freestanding (001)-oriented monoclinic Hf₀.₅Zr₀.₅O₂ (P21/c) thin film with a thickness of 6 cation layers, Hf and Zr in alternate planes, 2×1 cell, bare, doped with 1 Zn for Hf and 1 O vacancy per 53 Å² cell, dopants in the second cation layer at the face with the lower vacuum level before doping by r2SCAN+rVV10 (remark: not checked against measurements) -> mean effective coordination number of Zn 3.9, mean bond length of Zn 1.958 Å, mean Bader charge of Zn 1.33 e, shortest distance from Zn to O vacancy 2.93 Å, mean change in the bond vectors far from the dopants 0.05 Å